Within B2GP-PLYP-D3(BJ)//ωB97X-D3(BJ), the formation of the GaF(OH)⁺/F⁻ ion pair in electron collisions with free GaF2(OH) molecules (remark: not checked against measurements) is found to have a thermochemical threshold E_th(0 K) of 10.34 eV. Within ωB97M-V//ωB97X-D3(BJ), the dissociation of gaseous Zn(OH)2⁻ into Zn(OH)⁻ and OH (remark: not checked against measurements) is found to have an E_diss at 0 K of 2.83 eV. Within B2GP-PLYP-D3(BJ)//ωB97X-D3(BJ), the gas-phase dissociative ionization e⁻ + YCl3(SMe2) → YCl2(SMe2) + Cl⁺ + 2 e⁻ (remark: not checked against measurements) is found to have a thermochemical threshold E_th(0 K) of 18.65 eV. Within rev-vdW-DF2//r2SCAN+rVV10, the reaction N-H* + SiH(NMe2)3 → N-SiH(NMe2)2* + HNMe2 (first ligand exchange) on NH2- and H-covered AlN(10-10), each outermost Al bearing one NH2 and each outermost N one H (0.93 nm² cell) (remark: not checked against measurements) is found to have an energy of adsorption before reaction, with negative values for bound states of -0.59 eV and a ΔE_rxn from the separated reactants to the separated products, at the most favourable site found of -0.37 eV.